DFT results

formula, functional, remark, result
Pm-3m LiTl(110)/F-43m InP(110) interface, r²SCAN+rVV10, this method failed a lab check: work of separation, work per unit area to separate the interface into two free surfaces 1.03 J/m²
Fm-3m SrO(100) on Ia-3 Dy2O3(110), r²SCAN+rVV10, -, work per unit area to separate the interface into two free surfaces 0.79 J/m²; minimum atom–atom distance between film and substrate 2.26 Å; interfacial dipole shift -0.40 eV
Pm-3m YZn(100)/Fm-3m LiH(100) interface, r²SCAN+rVV10, this method failed a lab check: work of separation, work per unit area to separate the interface into two free surfaces 0.69 J/m²
Pnma NiSi(111)/I4/mmm ZrH2(101) interface, r²SCAN+rVV10, -, work per unit area to separate the interface into two free surfaces 2.86 J/m²; minimum atom–atom distance between film and substrate 1.63 Å; Φ(NiSi) − Φ(ZrH2) 0.72 eV
R-3c LaCuO3(01-12)/P4mm BaTiO3(110) interface, r²SCAN+rVV10, this method failed a lab check: work of separation, work per unit area to separate the interface into two free surfaces 1.81 J/m²
P4/mmm K2PdCl4(001)/F-43m BAs(110) interface, r²SCAN+rVV10, -, work per unit area to separate the interface into two free surfaces 0.18 J/m²; minimum atom–atom distance between film and substrate 3.19 Å; interfacial dipole shift -0.83 eV
I4/mmm Ba2PbO4(001) on I4/mmm Ca4P2O(001), r²SCAN+rVV10, -, work per unit area to separate the interface into two free surfaces 1.66 J/m²; minimum atom–atom distance between film and substrate 2.20 Å; interfacial dipole shift -1.32 eV
Fm-3m Co(111)/Fm-3m ThP(100) interface, r²SCAN+rVV10, -, work per unit area to separate the interface into two free surfaces 2.68 J/m²; minimum atom–atom distance between film and substrate 2.39 Å; Φ(Co) − Φ(ThP) 2.35 eV
P-31m SrSb2O6(11-20) on P21/m TiS3(10-1), r²SCAN+rVV10, -, work per unit area to separate the interface into two free surfaces 0.57 J/m²; minimum atom–atom distance between film and substrate 1.83 Å; interfacial dipole shift -0.33 eV
P213 CoSi(110)/F-43m TiPtSn(110) interface, r²SCAN+rVV10, this method failed a lab check: work of separation, work per unit area to separate the interface into two free surfaces 3.54 J/m²
film of Sn(100) on Mo2N(101) (anti-anatase structure), r²SCAN+rVV10, -, reversible work per unit area to separate the interface into two free surfaces 2.16 J/m²; interfacial work of adhesion (bounded above by 2γ of the metal) 1.19 J/m²; contact angle (CA) 0 deg; metal–substrate distance 1.87 Å
Fd-3m LaRh2(100) on Pa-3 RuS2(100), r²SCAN+rVV10, this method failed a lab check: work of separation, work per unit area to separate the interface into two free surfaces 2.60 J/m²
I-4 Ni3P(110)/R-3m Bi2Te2Se(0001) interface, r²SCAN+rVV10, this method failed a lab check: work of separation, work per unit area to separate the interface into two free surfaces 0.83 J/m²
film of Mg(0001) on Hf-ended SrHfO3(010) (orthorhombic perovskite structure), r²SCAN+rVV10, this method failed a lab check: a work of adhesion's change between two substrates, reversible work per unit area to separate the interface into two free surfaces 0.84 J/m²; interfacial work of adhesion (bounded above by 2γ of the metal) 0.84 J/m²; contact angle (CA) 75 deg
Ti(0001) on Ti-ended Ti5Si3(10−11) (Mn5Si3 structure), r²SCAN+rVV10, -, reversible work per unit area to separate the interface into two free surfaces 4.07 J/m²; interfacial work of adhesion (bounded above by 2γ of the metal) 4.07 J/m²; contact angle (CA) 46 deg; metal–substrate distance 1.77 Å
P-3m1 PtSe2(0001)/Cmc21 Ag2GeS3(010) interface, r²SCAN+rVV10, this method failed a lab check: work of separation, work per unit area to separate the interface into two free surfaces 0.42 J/m²
K(110) on KTaO3(110) (cubic perovskite structure), r²SCAN+rVV10, this method failed a lab check: a work of adhesion's change between two substrates, reversible work per unit area to separate the interface into two free surfaces 0.79 J/m²; interfacial work of adhesion (bounded above by 2γ of the metal) 0.26 J/m²; contact angle (CA) 0 deg
film of Co(0001) on Ni2Si(101) (Co2Si structure), r²SCAN+rVV10, this method failed its lab check, reversible work per unit area to separate the interface into two free surfaces 4.00 J/m²; interfacial work of adhesion (bounded above by 2γ of the metal) 4.00 J/m²; contact angle (CA) 55 deg
P63/mmc VP(10-10)/P-3m1 ZrTe2(0001) interface, r²SCAN+rVV10, -, work per unit area to separate the interface into two free surfaces 0.34 J/m²; minimum atom–atom distance between film and substrate 2.87 Å; Φ(VP) − Φ(ZrTe2) -0.12 eV
P63/m Si3N4(10-10)/Fm-3m GeTe(100) interface, r²SCAN+rVV10, -, work per unit area to separate the interface into two free surfaces 1.45 J/m²; minimum atom–atom distance between film and substrate 1.99 Å; interfacial dipole shift 2.19 eV
Mo(110) on ZrN(110) (rock salt structure), r²SCAN+rVV10, -, reversible work per unit area to separate the interface into two free surfaces 3.87 J/m²; interfacial work of adhesion (bounded above by 2γ of the metal) 3.87 J/m²; contact angle (CA) 82 deg; metal–substrate distance 2.14 Å
R-3m Ba3P2O8(0001)/P63/mmc MoS2(0001) interface, r²SCAN+rVV10, -, work per unit area to separate the interface into two free surfaces 0.33 J/m²; minimum atom–atom distance between film and substrate 3.48 Å; interfacial dipole shift -0.43 eV
Immm Na2PtO2(001)/I41/amd HfSiO4(110) interface, r²SCAN+rVV10, -, work per unit area to separate the interface into two free surfaces 0.41 J/m²; minimum atom–atom distance between film and substrate 2.48 Å; interfacial dipole shift -0.37 eV
Fm-3m TiC(100)/I-42d AgGaS2(110) interface, r²SCAN+rVV10, this method failed a lab check: work of separation, work per unit area to separate the interface into two free surfaces 0.68 J/m²